DFT results

An O atom (bonded to 1 In and 2 Ga; 2.81 Å from the defect) at interstitial H (charge -1; as H on metal; nearest metals Ga at 1.6 Å, Zn at 3.1 Å, Zn at 3.2 Å, Ga at 3.2 Å and Zn at 3.3 Å) in a-InGaZnO4 at a low density of 5.24 g/cm³ was studied in r2SCAN meta-GGA (remark: not checked against measurements; a learned potential made the glass; usually not the lowest form at this charge; without the cell's charged background, about 0.2 eV higher per unit of positive charge; with the core hole its sign may differ), where its initial-state O 1s binding-energy shift (relative to its element's mean in the defect-free film) equals 0.01 eV and its initial-state O 1s binding-energy shift (relative to the same atom without the defect) equals -0.16 eV. Within DFT (PBEsol), the band of the wag of SH2 bonded to Zn (mixed with the bend of SH bonded to Zn; rock of SH2 bonded to Zn; the higher in wavenumber of 2 such; one mode per cell) on sphalerite-type ZnS(110) with a 2:1 mix of molecular and dissociated (SH + H) H2S, totaling one molecule per surface Zn (simulation cell of 1.2 nm²) is found to have a harmonic wavenumber of 650 cm-1. Within HSE06 hybrid DFT, an O interstitial (O_i) in monoclinic Ga2O3 (charge +1, spin 1/2, about C1 symmetry, nucleus: O with 1 O at 1.31 Å and 1 Ga at 2.00 Å, part of the defect and with the most spin) is found to have an isotropic ¹⁷O hyperfine coupling a of -47.1 MHz, an axial ¹⁷O hyperfine coupling b (A∥ = a + 2b) of -92.1 MHz, a quadrupole coupling eQVzz/h of ¹⁷O of 14.7 MHz, a field-gradient asymmetry η of 0.89, a net spin on the atom (in its Voronoi cell) of 0.510 electrons and a net s spin on the atom (in its PAW sphere) of 0.009 electrons. Within r²SCAN + one-dimensional multiphonon theory with HSE06 coupling, a N atom occupying an O lattice site (NO) in wurtzite ZnO (μ_tot(q = +1) = 2 μB, μ_tot(q = 0) = 1 μB) (remark: one charge is never the lowest (negative U); one charge would lose its carrier to a band; near or past the s-wave limit, so it only shows fast capture; such values missed their lab check badly, and real capture can be far faster) is found to have a direct multiphonon capture cross-section at 300 K (hole capture at charge 0) of 3.8e-17 cm². Within detailed balance with unit sticking on r²SCAN+rVV10//rev-vdW-DF2, Al(CH3CH(CH2)CH3)2(CH2CHCH2) adsorbed on Al/Ir-terminated IrAl(110) (remark: the same calculation in rev-vdW-DF2 missed its lab check on binding energies; a pose with a barely broken bond is lower; some starts fell apart, so it may be short-lived) is found to have a log10 of the desorption rate constant in s⁻¹ (200 °C) of -14.8, a log10 of the desorption rate constant in s⁻¹ (300 °C) of -8.6 and a log10 of the desorption rate constant in s⁻¹ (400 °C) of -4.3. An O atom (neighbours Ga at 1.80 Å (which has 3 O), Zn at 1.95 Å (5 O), Zn at 1.99 Å (4 O); 2.61 Å from the defect) at an O vacancy holding one H (charge 0; as H on metal; the missing O was bonded to 1 In and 3 Ga; nearest metals Ga at 1.7 Å, In at 2.2 Å, Ga at 2.3 Å, Ga at 2.4 Å and Ga at 3.0 Å) in amorphous 1:3:2 indium-gallium-zinc oxide was studied in LAK on r²SCAN geometries (remark: not checked against measurements; a learned potential made the glass; this form is never the stable one in HSE06), where its isotropic ¹⁷O hyperfine coupling equals -14.6 MHz, its principal ¹⁷O hyperfine value (smallest in size) equals -5.8 MHz, its principal ¹⁷O hyperfine value (middle in size) equals -6.0 MHz and its principal ¹⁷O hyperfine value (largest in size) equals -31.9 MHz. Within optB88-vdW//r²SCAN+rVV10, the reaction PCl3 → PCl2* + Cl* on bare Ge(100), with buckled dimers (p(2×2)) (1.28 nm² cell) (remark: not checked against measurements) is found to have a reaction energy (from the separated reactants to the adsorbed products) of -2.06 eV. interstitial H near the Si(111)/SiO2 interface (2.0 Å into the amorphous SiO2 from interface 2, bonded to 1 O at charge +1, bonded to 1 H at charge -1, Fermi level at the VBM of Si, against H2 molecules) was studied in HSE06 hybrid DFT (remark: one site in one model; not checked against measurements), where its formation energy (charge +1) equals 0.45 eV. The Pd–vacancy complex (PdIr–VIr) in fcc Ir (at the lowest point of the migration energy curve) was studied in DFT (PBEsol) (remark: this method missed its lab check), where its lowest principal value of the elastic dipole (positive if it expands the crystal) equals -11.9 eV, its middle principal value of the elastic dipole (positive if it expands the crystal) equals -11.7 eV and its highest principal value of the elastic dipole (positive if it expands the crystal) equals -11.1 eV. Within ωB97M-V/SMD//B3LYP-D4, the aqueous oxidation of the Si-Si bond of Si(SiH3)2(OH)-SiH3 (a cluster model of silicon) by H2O2 (2 further explicit waters, etchant at 1 mol/L, multistep oxidation) (remark: this method missed its lab check) is found to have an electronic energy of the reactant complex relative to the separated reactants of -34.8 kJ/mol, an electronic energy of the first transition state relative to the separated reactants (Si-O forms and 2 H transfers) of 35.6 kJ/mol, an electronic energy of the intermediate relative to the separated reactants (adduct) of 34.9 kJ/mol, an electronic energy of the second transition state relative to the separated reactants (Si-O forms, Si-Si breaks, O-O breaks and H transfer) of 55.6 kJ/mol and an electronic energy of the product complex relative to the separated reactants of -560.9 kJ/mol. Within r2SCAN meta-GGA, a Ga atom (bonded to 5 O; 3.18 Å from the defect) at an O vacancy (charge 0; the missing O was bonded to 2 Ga and 1 Zn; nearest metals Ga at 1.5 Å, Ga at 1.7 Å, Zn at 2.2 Å, Ga at 3.2 Å and Ga at 3.3 Å) in amorphous Ga-Zn oxide (Ga:Zn = 2:1) (remark: not checked against measurements; a learned potential made the glass; with the core hole its sign may differ) is found to have an initial-state Ga 1s binding-energy shift (relative to its element's mean in the defect-free film) of -0.57 eV and an initial-state Ga 1s binding-energy shift (relative to the same atom without the defect) of -0.12 eV. Within r2SCAN meta-GGA, an undercoordinated Si site (three C neighbors, one dangling bond) to which F has been added near the boundary between SiO2 and 4H-SiC(11-20) (Δz = 0.8 Å into 4H-SiC from interface 1) (remark: one site in one model; one charge is only metastable; a lower structure may be missing; the same calculation in HSE06 missed its lab check) is found to have a transition level above valence band of 4H-SiC (+2/+1) of -0.28 eV. An As atom occupying an O lattice site (AsO) in bixbyite In2O3 (charge state +1, off-center As, free-carrier scattering neglected, defect concentration 1×10²⁰ cm⁻³) was studied in r²SCAN + T-matrix and Boltzmann transport (remark: this method missed its lab check on dopants that give free carriers; the defect's scattering is probably a little low), where its reduction of the lattice thermal conductivity at 300 K equals 28 % and its added thermal resistivity at 300 K equals 29 m K/kW. The reaction Hf* + 4 F* + SiI4(g) → HfF3I(g) + SiFI3(g) at the added Hf atom (originally bonded to 6 F) on HfF4(100) carrying one additional HfF4 formula unit (cell area 1.52 nm²) was studied in rev-vdW-DF2//r²SCAN+rVV10 (remark: r2SCAN+rVV10 missed its lab check on which materials etch), where its overall reaction energy per atom removed equals 1.25 eV. the gas-phase dissociative electron attachment e⁻ + SiHClI2 → SiClI2⁻ + H was studied in PBE0-D3(BJ)//ωB97X-D3(BJ) (remark: not checked against measurements), where its thermochemical threshold energy at 0 K equals 0.38 eV. Within PBEsol on rescaled r²SCAN geometries (VASP), S substituting for Si at the (111) coherent twin boundary in Si in Fd-3m, #227 (charge state 0, relative to its bulk site) (remark: not checked against measurements) is found to have a site energy (1.2 Å from the fault's middle, in hexagonal stacking) of 0.019 eV and a site energy (2.0 Å from the fault's middle, in cubic stacking) of -0.129 eV. the isolated neutral Al–Mn diatomic system (most stable electronic state found) was studied in scalar-relativistic r²SCAN, where its highest occupied orbital energy (0.45 Å apart) equals -6.43 eV, its highest occupied orbital energy (0.5 Å apart) equals -6.72 eV, its highest occupied orbital energy (0.6 Å apart) equals -6.53 eV, its highest occupied orbital energy (0.7 Å apart) equals -5.51 eV, its highest occupied orbital energy (0.8 Å apart) equals -3.99 eV and its highest occupied orbital energy (0.9 Å apart) equals -3.46 eV. Within harmonic transition-state theory on rev-vdW-DF2, the reaction Mo((CH3)3CN)2(N(CH3)2)2(NH)* → Mo((CH3)3CN)2(N(CH3)2)(NH)* + N(CH3)2* on Mo/N-terminated β-Mo2N(001) (remark: this method missed its lab check on barriers) is found to have a log10 of the forward rate constant in s⁻¹ (200 °C) of 9.0, a log10 of the forward rate constant in s⁻¹ (300 °C) of 9.6 and a log10 of the forward rate constant in s⁻¹ (400 °C) of 10.0. Within DD-PBE0 on HSE06 geometries, an Au interstitial defect (Au_i) in m-HfO2 (charge +2, spin 1/2, about Ci symmetry, nucleus: Hf with 7 O at 2.02 to 2.26 Å and 1 Au at 2.61 Å, 2.61 Å from the atom with the most spin, mean of 2 alike) (remark: hardly checked against measurements for such a metal; this charge is never the stable one; the isotropic part lacks core polarization) is found to have an isotropic ¹⁷⁷Hf hyperfine coupling a of -8.61 MHz and an axial ¹⁷⁷Hf hyperfine coupling b (A∥ = a + 2b) of -0.57 MHz. Within rev-vdW-DF2, the reaction cyclo[CCCHCHCH]* → CHCHCHCC* on Al-terminated θ-CuAl2(001) (remark: not checked against measurements; the surface itself rearranges) is found to have a reaction energy (each species adsorbed separately) of 0.75 eV. Within r²SCAN+rVV10, Sc- and V-codoped o-ZrO2 (Pca2₁), Sc at 6.25% and V at 6.25% of the cation sublattice (fully relaxed Zr28Sc2V2O64 supercell, one special quasi-random structure) is found to have an effective coordination number of O of 3.1 and a mean bond length of O of 2.101 Å. Within B3LYP-D4/C-PCM, the second intermediate in the aqueous cleavage of the Si-O bond of SiF2-O in the ring SiF2O(SiH2O)2 (a cluster model of strained SiO2) by HF with H3O⁺ (3 further explicit waters, etchant at 1 mol/L, its parts already together, associative path; at this point: adduct) is found to have a Si-O distance (bond to the leaving group) of 2.025 Å. Within LAK, RhHg2 in P4/mmm (r2SCAN structure) is found to have a mean Fermi velocity of 8.89 ×10⁵ m/s. Within PBE0-D3(BJ), the gas-phase reaction TiCl(NMe2)3 → Ti(NMe2)3 + Cl is found to have a Ti-Cl distance to the leaving ligand in the reactant of 2.274 Å, a total Wiberg-Mayer bond order to the leaving ligand of 0.74, a relaxed force constant of the bond that breaks of 185 N/m, a Bader charge on the leaving ligand in the reactant of -0.70 e and an electronic dissociation energy to unrelaxed fragments of 514 kJ/mol. Within rev-vdW-DF2, atomic F adsorbed on Si-terminated C54-TiSi2(111) is found to have a zero-point energy change on adsorption of 0.05 eV, a net Bader charge on the adsorbate of -0.87 e, a work function change on adsorption (one adsorbate per 1.36 nm²) of 0.27 eV and a highest harmonic wavenumber of the adsorbate of 590 cm-1. Within rev-vdW-DF2, the band of the C-C stretch of CH bonded to two C and Hf (mixed with the skeletal bend at Hf bonded to five C, N and two O; the lower in wavenumber of 2 such; one mode per cell) at the reacting site after the step O-H* + O-Hf(C5H5)(NMe2)2* → (O)2Hf(C5H5)(NMe2)* + HNMe2 (earlier: HfCp(NMe2)3 binds at O-H and loses NMe2 as HNMe2) on amorphous SiO2 with 4.1 OH per nm² (1.5 nm² cell) (remark: one small patch, and a learned potential made the glass; the product may have lower forms) is found to have a mean length of the stretching bonds of 1.422 Å. a 4-atom Cu nanocluster on a single-layer 1T-SnS2 nanosheet (best structure from the search, no reaction with the substrate) was studied in r²SCAN+rVV10 (remark: this method missed its lab check; a much lower form may have been missed; rests on an intact structure that is metastable against reacting with the surface; the flat form isn't level), where its energy to detach one atom as an isolated adatom equals 0.16 eV. ZrB2 in P6/mmm (AlB2-type structure, in shear on (11-20) along [0001], other stresses relaxed) was studied in r2SCAN meta-GGA, where its true shear stress (at 1.4% shear strain) equals 3.60 GPa, its true shear stress (at 3.5% shear strain) equals 8.95 GPa, its true shear stress (at 7% shear strain) equals 17.6 GPa, its true shear stress (at 10.5% shear strain) equals 25.7 GPa, its true shear stress (at 14% shear strain) equals 32.9 GPa and its true shear stress (at 17.5% shear strain) equals 39.1 GPa. Within r²SCAN+rVV10, a single InSe sheet on a polar monolayer Al2Te3 substrate of the α-In2Se3 structure type (1×1/1×1 stacking, polar layer strained to match, polarization pointing toward InSe on its tetrahedral side) (remark: not checked against measurements; rough, as the gap is nearly or fully closed) is found to have an interlayer binding energy of 14.93 meV/Å², an interlayer spacing between the facing atomic planes of 3.350 Å, an electrostatic potential step (vacuum above minus below) of 1.353 V and an electron transfer from the polar layer to InSe of 3.07 ×10¹² cm⁻². gaseous MnO⁺ (quintet, cation of: manganese monoxide) was studied in PBE0-D3(BJ)//ωB97X-D3(BJ), where its electronic energy of the septet relative to the quintet equals 0.48 eV. a cluster of 3 Ru atoms on the bare AlN(10-10) surface (best structure from the search, no reaction with the substrate) was studied in rev-vdW-DF2 (remark: the same calculation in r2SCAN+rVV10 missed its lab check; the flat form isn't level), where its binding energy per atom against isolated adatoms (positive if bound) equals 0.91 eV, its energy to detach one atom as an isolated adatom equals 0.87 eV, its energy per atom relative to the bulk metal equals 2.68 eV and its binding energy per atom against free atoms (positive if bound) equals 4.48 eV. Within HSE06 hybrid DFT, Gd- and Nb-codoped o-Hf0.5Zr0.5O2 (Pca2₁), Gd at 12.5% and Nb at 12.5% of the cation sublattice (fully relaxed Hf12Zr12Gd4Nb4O64 supercell, one special quasi-random structure) (remark: not checked against measurements; 4f levels left out) is found to have a calculated band gap (counting any defect levels) of 4.71 eV.